DFT results

compound	case	functional	remark	lower bound on log10 of the ratio of uptake rates, Co(0001) to SiO2, at 150 °C	upper bound of log_10(r_Co(0001)/r_SiO2), r = uptake rate, at 150 °C
bare Co(0001) as against amorphous SiO2 with 4.1 × 10¹⁴ OH/cm²	initial uptake of dicobalt hexacarbonyl tert-butylacetylene with no inhibitor, p_precursor = 10 Pa	transition-state theory on r2SCAN+rVV10 (no better than guessing on published processes)	this method missed its lab check on sticking probabilities; first steps on ideal surfaces, not a film's selectivity; one patch of a glass that a learned potential made; the limits are for a further step that takes 1 s or no time; the slab has a lower form; this approach missed its lab check on selectivity; uptake on Co(0001) may be too high; uptake on SiO2 is rough	12.2	13.6